Calculated properties

[transition-state theory on optB88-vdW//r2SCAN+rVV10 (no better than guessing on published processes)] bare Cu(111) surface relative to amorphous SiO2 with 4.1 OH nm⁻², initial uptake of trimethylaluminium after the inhibitor acetic acid (100 Pa; a layer with a one-molecule gap in each cell wherever it stays), under 10 Pa of precursor (remark: r2SCAN+rVV10 missed its lab check on sticking probabilities; first steps on ideal surfaces, not a film's selectivity; one patch of a glass that a learned potential made; the slab has a lower form; this approach missed its lab check on selectivity; uptake on Cu(111) is rough; uptake on SiO2 may be too low): log10 of the uptake rate on Cu(111) over that on SiO2 (150 °C) = -1.0